DFT results

Compound & Symmetry & System & Method & Remark & Result \\
\hline
ZrSnS4 & P2/m & - & MACE-MPA-0+D3(BJ) (machine-learned potential) & - & Voigt–Reuss–Hill shear modulus 24.42 GPa; modulus of elasticity (Hill average) 62.49 GPa; ν (Hill average) 0.279 \\
GeSn3 & P2/m & neutral Ge vacancy, 32-atom cell, Sn-rich & r²SCAN & doubtful: it includes the strain energy of another functional's geometry & formation energy 0.93 eV \\
SnSi₅Ge₆ & Pmm2 & neutral point defect Va_Si (site 3 of 3), supercell size: 24 atoms & GGA-PBEsol & - & average outward movement of the atoms coordinating the defect site -0.206 Å; displacement d_max of the most displaced host atom 0.354 Å \\
CdZnSSe(11-20) slab & R3m & 10.0 Å slab & PET-OMat-S (machine-learned potential) & - & surface formation energy 0.19 J/m^2 \\
nickel subsulfide (Ni₃S₂) & R32 & (10-11) surface plane, 8.1 Å slab & r²SCAN & - & density of states N(E) averaged over approximately EF ± 0.2 eV 0.581 states/eV per atom \\
Cu3TeS3Cl & R3m & neutral Cu vacancy, 32-atom cell, from the pure elements & PET-OMat-S (machine-learned potential) & - & formation energy 0.35 eV \\
Bi₄Sb₂STe₈ & C2/m & atomically thin sheet, 2-layer slab & HSE & - & calculated energy band gap 0.87 eV \\
RbCuTe & P4/nmm & point defect Co_Cu, +1% biaxial strain in the (001) plane, 1/8 doping & GGA-PBE & doubtful: the moment doesn't fit the electron count, so bands are partly filled on this k-mesh & net spin magnetisation per cell 2.112 μB; largest single-site spin moment (m_max) 1.744 μB \\
ordered Sn₀.₁₂₅Si₀.₈₇₅C & Cm & point defect In_Si (site 5 of 7), 1-in-14 replacement & r²SCANh & doubtful & net spin magnetisation per cell 0.000 μB; largest single-site spin moment (m_max) 0.006 μB \\
BiSi₂NbO₈(100) slab & I-4m2 & 10.2 Å slab & SevenNet-0 (machine-learned potential) & - & surface formation energy 0.36 J/m^2 \\
C & - & B substituting for C in a sheet, under +2% of biaxial strain in its plane, 12.5% B & HSE & - & calculated HOMO-LUMO gap 0.000 eV \\
Cr & Im-3m & - & GGA-PBEsol & - & density of states N(E) averaged over approximately EF ± 0.4 eV 0.732 states/eV per atom \\